Computed values

According to r2SCAN, with HSE06's ε∞, Gd3FeO6 [Cmc21] has a total (electronic + ionic) dielectric constant of 14.9.

According to r2SCAN+rVV10, NdMg5Sb4 [P-3m1] has a ΔHf of -0.65 eV/atom.

At the r2SCAN+rVV10 level, BaCa2Pd [Cmcm] shows a ΔHf of -0.35 eV/atom.

According to r2SCAN+rVV10, WTe3O12 [P-1] has a STH level depth of 1.74 eV and a self-trapping energy of the hole polaron of 0.58 eV.

At the DFT (r2SCAN) level, Co2Ge [Pnma] (remark: the magnetic order is undecided) shows a largest local moment of 1.21 μ_B, a net magnetization of 0.58 T, an absolute spin polarisation at the Fermi level of 44 % and a ferromagnetic stabilization energy relative to the lowest competing magnetic order of 3 meV per magnetic atom.

At the r2SCAN+rVV10 level, AgBi3Te5 [P3m1] shows a total magnetic moment per atom of 0.00 μB/atom.

At the DFT (r2SCAN) level, In7CrV8O32 [C2/m] shows an elastic shear modulus of 47 GPa and a Young's modulus of elasticity of 121 GPa.

According to DFT (r2SCAN), a (103) slab of SrPdCu [Imma] has a work function of 2.69 eV.

According to r2SCAN+rVV10, a (101) slab of Ga4SnSb2Se [I-42m] has a surface energy of 0.72 J/m².

According to DFT (r2SCAN), DyRu2B [Pnma] has a ρ of 10.50 g cm⁻³, an energy above the lowest-energy combination of other phases of 12 meV atom⁻¹ and a density of states at the Fermi energy of 0.33 per eV per atom.

According to r2SCAN+rVV10, a (110) slab of BiO2 [C2/c] has an electron affinity at the semilocal level of 4.12 eV and an ionization energy (IE) calculated with a semilocal XC functional of 5.75 eV.

At the hybrid DFT (HSE06) level, Ga8RuTa7F48 [P1] shows a calculated VBM–CBM gap of 1.61 eV.

At the r2SCAN+rVV10 level, MnIn36Te18Se17 [P3m1] shows a mean atomic volume of 31.9 A^3/atom.

At the DFT (r2SCAN) level, a (10-1) slab of AgHf7O16 [P1] (remark: may be polar) shows a surface energy of 1.16 J/m².

According to DFT (r2SCAN), a (10-12) slab of Mn2Fe3Ge [P63/mmc] has a surface energy of 1.76 J/m².

At the r2SCAN+rVV10 level, Sn4SeS3 [Pm] shows an elastic shear modulus of 21 GPa and a Young's modulus of elasticity of 52 GPa.

According to r2SCAN+rVV10, a neutral vacant Cd site in ordered Mg0.25Cd0.25Zn0.5S [I-4] (Cd-rich chemical potentials) has a formation energy of 4.52 eV.

According to DFT (r2SCAN), Sr3Rh2O7 [Ccce] has a calculated VBM–CBM gap of 0.00 eV.

According to r2SCAN+rVV10, In24WAs7Te24 [Cm] (remark: the magnetic order is undecided) has a largest local moment of 0.66 μ_B, a net magnetization of 0.01 T and a ferromagnetic stabilization energy relative to the lowest competing magnetic order of 0.0 meV per magnetic atom.

According to DFT (r2SCAN), a (110) slab of FeSi26C27 [F-43m] has a surface energy of 3.04 J/m².

At the DFT (r2SCAN) level, a (40-1) slab of SrCu2Sn2 [C2/m] shows a surface energy of 0.62 J/m².

At the r2SCAN+rVV10 level, Mn2GeC [P63/mmc] shows a ΔHf of -0.11 eV/atom.

At the DFT (PBEsol) level, Zr2TiC3 [P-3m1] shows a ΔHf of -0.87 eV/atom.

According to r2SCAN+rVV10, Cd4MnTe4Se [I-4] has a ΔHf of -0.56 eV/atom.

According to r2SCAN+rVV10, Te7O6F30 [R-3] has a ΔHf of -2.00 eV/atom.

At the r2SCAN+rVV10 level, a (010) slab of wurtz-stannite Ag2CdGeS4 (atoms: as cut) shows an ionization energy (IE) calculated with a semilocal XC functional of 5.18 eV and an electron affinity at the semilocal level of 4.04 eV.

At the DFT (r2SCAN) level, Fe2Ni3 [C2/m] (remark: 55% if the elements aren't told apart) shows a dominant facet family's share of the equilibrium crystal shape (ECS) area of 32 %.

At the r2SCAN+rVV10 level, Li8NbO6 [P-1] shows a bulk modulus B0 of 107 GPa.

According to r2SCAN+rVV10, BaAl2Te2Se2 [Cccm] has a bulk modulus B0 of 29 GPa.

According to DFT (PBEsol), a (10-13) slab of Ti9C2N4 [P-3c1] has a surface energy of 2.62 J/m².

At the DFT (r2SCAN) level, B at an interstitial site in Pd5Ge2 [C2/c] shows a binding energy Eb of one inserted B atom of 0.08 eV, a volume change on inserting one B atom of 7.9 Å^3 and a change in total cell magnetisation on addition of one boron atom of 0.00 μ_B.

At the DFT (r2SCAN) level, LiNi3Ga [Pnma] shows a ρ of 7.53 g cm⁻³, an energy above the lowest-energy combination of other phases of 61 meV atom⁻¹, a cohesion energy of 3.86 eV/atom and a density of states at the Fermi energy of 0.58 per eV per atom.